Simulation summary

Calculations on Co2Pt2PdNi (space group P4mm) (+0.75% biaxial strain in the (001) plane) with PBEsol+SOC yield an electronic DOS in a window of about ±0.2 eV centered on the Fermi energy of 1.172 states/eV per atom, a largest local magnetic moment (spin contribution) of 1.883 μB and a largest absolute orbital contribution to an atom's magnetic moment of 0.094 μB.

Calculations on Mo3Nb3W (space group Fmm2) (under uniaxial strain of -2.25% in the [010] direction, other dimensions fixed) with DFT (PBEsol) yield an electronic DOS in a window of about ±0.2 eV centered on the Fermi energy of 0.582 states/eV per atom, an E(ε) − E(0) of 10.82 meV atom⁻¹ and a uniaxial stress σ (positive in tension) of -9.055 GPa.

With v2-sregTM, we obtain for Au2CuIn2 (space group P-3m1) an electronic DOS in a window of about ±0.2 eV centered on the Fermi energy of 0.237 states/eV per atom.

Calculations on Co2PdSi2 (space group P4/mbm) (+2.4% biaxial strain in the (100) plane) with DFT (PBEsol) yield an electronic DOS in a window of about ±0.2 eV centered on the Fermi energy of 0.575 states/eV per atom, an E(ε) − E(0) of 14.88 meV atom⁻¹ and a half-trace of the in-plane stress tensor (compression negative) of 8.330 GPa.

With DFT (r2SCAN), we obtain for BeNiS4Zn2 (space group I-42m) an electronic DOS in a window of about ±0.2 eV centered on the Fermi energy of 0.367 states/eV per atom, a near-EF spin polarization of -99.85 % and a largest local magnetic moment (spin contribution) of 1.342 μB.

Calculations on ScHf2As (space group Cmcm) with r2SCAN+SOC yield an electronic DOS in a window of about ±0.2 eV centered on the Fermi energy of 0.862 states/eV per atom.

With DFT (PBEsol), we obtain for Ir5MnV4 (space group P4/mmm) an electronic DOS in a window of about ±0.2 eV centered on the Fermi energy of 1.062 states/eV per atom, a near-EF spin polarization of 1.83 %, a largest local magnetic moment (spin contribution) of 1.080 μB, a magnetocrystalline anisotropy per atom (positive favours an easy axis over an easy plane) of 0.036 meV atom⁻¹, a uniaxial magnetocrystalline anisotropy constant Ku (positive for easy axis) of 0.435 MJ/m³ and a M_orb for the most magnetic atomic species of 0.017 μB.

With WC, we obtain for FeMnNiPd (space group P2/m) (remark: not the ground state) an electronic DOS in a window of about ±0.2 eV centered on the Fermi energy of 0.861 states/eV per atom, a Fermi velocity averaged over the Fermi surface of 3.172 10⁵ m/s, a near-EF spin polarization of -43.76 % and a largest local magnetic moment (spin contribution) of 3.322 μB.